DFT results

formula  symmetry  case  measured  functional  result
FrLi3Al8Sb4Te8  I-4m2  -  -  G0W0 from r2SCAN  one-shot GW band gap 2.31 eV
BTe  P63/mmc  -  -  r2SCAN  r2SCAN-calculated ε_inf 8.19
BaSc3GeN2  I4/mmm  -  -  r2SCAN  maximum magnetic moment on an individual atom 0.26 μB; saturation magnetisation μ_0M_s 0.08 T; spin polarization ratio at the Fermi energy (absolute value) 82 %
Ge4SiSb3  R3m  -  -  optB86b-vdW  density 5.19 g/cm3; energy relative to competing phases 116 meV per atom; density of states at the Fermi level 0.15 per eV per atom
LiTlAgInSe4  I-4  -  -  r2SCAN+rVV10  density 5.72 g/cm3; energy relative to competing phases 21 meV per atom; E_coh per atom 3.19 eV/atom
Li2Sn2Te3  R-3m  -  -  r2SCAN  density 5.23 g/cm3; energy relative to competing phases 40 meV per atom; E_coh per atom 2.98 eV/atom
In2O  P63mc  spin-unpolarized  In2O (phase not stated): density 6.99 g/cm³  r2SCAN+rVV10  density 7.02 g/cm3; E_coh per atom 3.48 eV/atom; density of states at the Fermi level 0.126 per eV per atom
MgAs2O6  P-31m  (11-22) surface  -  PBEsol  surface formation energy 1.06 J/m²